α-titanium, He(i), in the lowest form on its migration path | RPBE (remark: a rival form or path lies close; the same calculation in PBEsol missed its lab check) | lowest principal elastic dipole moment (positive sign: defect expands the lattice): 4.7 eV | intermediate principal elastic dipole component (sign convention: positive = expansive): 4.7 eV | largest eigenvalue of the defect force-dipole tensor (positive when the defect expands the lattice): 5.9 eV
sinoite (disilicon dinitride oxide), B(Si)–B(Si) pair, in its lowest form at each charge | DD-r2SCAN (remark: the supercell may bias an open shell's anisotropy; not checked against measurements) | minimum principal component of the elastic dipole tensor, charge state -1, Fermi level at the valence band maximum (positive for expansion): -17.1 eV | middle eigenvalue of the elastic dipole tensor, charge state -1, EF at the valence band maximum (positive for lattice expansion): -14.1 eV | elastic dipole tensor, max. principal value (q = -1, EF at VBM, > 0 for expansion): -13.0 eV
4H-carborundum, C(Si)–Ga(Si) pair, in its lowest form at each charge | r2SCAN meta-GGA (remark: not checked against measurements) | minimum principal component of the elastic dipole tensor, charge state -1, Fermi level at the valence band maximum (positive for expansion): -10.0 eV | middle eigenvalue of the elastic dipole tensor, charge state -1, EF at the valence band maximum (positive for lattice expansion): -9.2 eV | elastic dipole tensor, max. principal value (q = -1, EF at VBM, > 0 for expansion): -4.1 eV
c-elemental silicon, S(Si)–Zn(Si) pair, in its lowest form at each charge | DD-r2SCAN | minimum principal component of the elastic dipole tensor, charge state +1, Fermi level at the valence band maximum (positive for expansion): -4.1 eV | middle eigenvalue of the elastic dipole tensor, charge state +1, EF at the valence band maximum (positive for lattice expansion): 3.1 eV | elastic dipole tensor, max. principal value (q = +1, EF at VBM, > 0 for expansion): 3.4 eV
monoclinic hafnium dioxide, Nb(Hf)–F(i) pair, in its lowest form at each charge | DD-r2SCAN (remark: not checked against measurements) | minimum principal component of the elastic dipole tensor for q = 0 (positive = expansive): -6.6 eV | intermediate eigenvalue of the elastic dipole tensor in charge state 0 (positive for lattice expansion): -0.7 eV | largest principal value of the elastic dipole tensor in charge state 0 (positive for lattice expansion): 3.9 eV
fluorite calcium difluoride, Na(Ca)–F(i) pair, in its lowest form at each charge | HSE06 hybrid DFT (remark: the supercell may bias an open shell's anisotropy; not checked against measurements) | minimum principal component of the elastic dipole tensor, charge state +1, Fermi level at the valence band maximum (positive for expansion): 5.8 eV | middle eigenvalue of the elastic dipole tensor, charge state +1, EF at the valence band maximum (positive for lattice expansion): 9.3 eV | elastic dipole tensor, max. principal value (q = +1, EF at VBM, > 0 for expansion): 9.7 eV
2H-aluminium nitride, Mg(Al)–Ti(Al) pair, in its lowest form at each charge | DD-r2SCAN (remark: not checked against measurements) | minimum principal component of the elastic dipole tensor, charge state -1, Fermi level at the valence band maximum (positive for expansion): 2.1 eV | middle eigenvalue of the elastic dipole tensor, charge state -1, EF at the valence band maximum (positive for lattice expansion): 19.7 eV | elastic dipole tensor, max. principal value (q = -1, EF at VBM, > 0 for expansion): 20.6 eV
C (Fd-3m), Fe on C's site, in its lowest form at each charge | DD-r2SCAN | minimum principal component of the elastic dipole tensor, charge state -1, Fermi level at the valence band maximum (positive for expansion): 21.6 eV | middle eigenvalue of the elastic dipole tensor, charge state -1, EF at the valence band maximum (positive for lattice expansion): 21.6 eV | elastic dipole tensor, max. principal value (q = -1, EF at VBM, > 0 for expansion): 33.3 eV